HSE06 run on TiSnS₂Se₂ (space group No. 12), +1.6% biaxial strain in (100), no Poisson relaxation finished: density of states within about 0.2 eV of the Fermi level = 0.108 states/eV per atom
PBEsol run on PtCu₅Al (space group No. 160) finished: density of states within about 0.2 eV of the Fermi level = 0.356 states/eV per atom
LDA run on Ni₅Ge (space group No. 65) finished: density of states within about 0.2 eV of the Fermi level = 1.368 states/eV per atom, largest spin moment on one atom = 0.000 μB
r2SCAN-L run on Mg₃TiRh₄ (space group No. 123), +3.6% uniaxial deformation along [001] finished: density of states within about 0.2 eV of the Fermi level = 0.395 states/eV per atom, uniaxial stress, positive in tension = 4.579 GPa